DFT results

- ordered Ba₀.₂Ca₀.₈Te (space group C2/m): r2SCAN+rVV10 elastic stiffness constant C46 -8.1 GPa
- BaMn(SO4)2 (space group R-3): r2SCAN+U site-resolved magnetic moment (Mn) 4.33 μ_B
- TaFe9Al2 (space group P4/mmm): r2SCAN computed band gap including spin-orbit coupling 0.00 eV
- K₂PbCuN₆O₁₂ (space group Fmmm): r2SCAN first-order pressure coefficient of the electronic gap -38.9 meV/GPa, computed band gap volume deformation potential 1.33 eV, computed volume deformation potential of the minimum direct band gap 1.10 eV, logarithmic derivative of the magnetic moment with respect to volume 0.02, bulk modulus B 34.3 GPa